{"formula": "amorphous SiO2 with 4.1 OH per nm²", "case": "etch step (*O)3Si(OH) + HF(g) + HF(g) → (*O)2SiF(OH) + *OH + HF(g) (HF breaking the Si-O back bond, with a second HF as the proton's relay), at a site where one Si atom starts bonded to O at 1.60, O at 1.63, O at 1.64, O at 1.64 Å, 1.45 nm² cell", "xc": "r²SCAN+rVV10", "remark": "one patch of a glass that a learned potential made; one site of one small amorphous model; the surface is metastable, as it has a lower form", "r(Si-F) at the TS, bond formed [Å]": 2.05, "r(F-H) at the TS, bond formed [Å]": 1.07, "r(O-H) at the TS, bond formed [Å]": 1.07, "F-H distance at the transition state, a bond that the reaction breaks, shorter of two [Å]": 1.24, "F–H distance at the saddle point, longer of two bonds broken by the reaction [Å]": 1.34, "Si-O separation at the saddle point (bond broken in the reaction) [Å]": 1.78}